First-principles data

According to mBEEF, I substituting for S in a sheet of InBiS (1 in 12) (remark: doubtful: a missing or small moment may come from starting with too little spin, or none) has a calculated widest DOS gap near the Fermi level EF of 1.285 eV and a calculated E_LUMO − E_HOMO of 0.000 eV.

At the optB88-vdW level, Rh3Ni2 (space group I4/mmm) shows a N(E) within ~0.4 eV of EF of 1.654 states/eV per atom.

At the SevenNet-l3i5 (machine-learned potential) level, Sc₂Pt₃Sn (space group P3̄m1) shows a lowest zone-center optical phonon frequency (negative if imaginary) of 17.65 cm^-1.

According to DFT-r2SCAN, HfZrTiNi₄AsP₃ (space group Pm) (remark: doubtful: the average over energy may be far from the value at the Fermi level itself, and can even change the other way) has a N(E) within ~0.4 eV of EF of 0.339 states/eV per atom.

According to DFT-r2SCAN, Co incorporated on the Cr sublattice in MoCrC₂ (space group P6₃/mmc) (dopant: Co, 12.5%) has a N(E) within ~0.4 eV of EF of 0.541 states/eV per atom.

According to DFT-PBEsol, a (112̄0)-oriented surface of Hf₂GaC (space group P6₃/mmc) (thickness t = 6.5 Å) has a surface energy of 2.4 J/m2.

According to DFT-HSE06, MnFe₃Co (space group Imm2) (remark: doubtful: the result may owe much to the strain of another method's geometry) has a total magnetic moment per atom of 2.7 μ_B/atom.

According to MACE-MPA-0 (machine-learned potential), U₃PdPt₂In₃ (space group P6̄) has a B0 of 105 GPa.

At the DFT-r2SCAN level, Y3Cu9ZnGa5 (space group C2/m) (close pair) shows a N(E) within ~0.4 eV of EF of 0.447 states/eV per atom and an E_int of the pair (< 0 for attraction) of 0.036 eV.

In the lab, Sn2SiS4 (monoclinic, P21/c) shows a density of 3.869 g/cm³ (X-ray density). According to DFT-HSE06, Sn2SiS4 (space group Cm) has a volumetric mass density of 3.029 g/cm^3, an average nearest-neighbor distance of 2.249 Å, a unit-cell parameter a of 10.27 Å, a b-axis lattice constant of 7.911 Å, a lattice constant c of 5.900 Å and a ∠(a, c) of the conventional cell of 115.7 degrees.

According to DFT-HSE06, In₃AlP₂Sb₂ (space group Cmm2) has a calculated widest DOS gap near the Fermi level EF of 0.719 eV and a calculated E_LUMO − E_HOMO of 0.719 eV.

According to DFT-r2SCAN, Ga incorporated on the Sn sublattice (3-fold site) in SnSTe (space group R3m) (substituted fraction x = 1/8) has a unit-cell parameter a of 7.794 Å, a lattice constant c of 19.17 Å, a doped-site bond distance d_avg, averaged over the 3 nearest neighbours of 2.440 Å and a per-atom volume change ΔV/V0 of -2.639 %.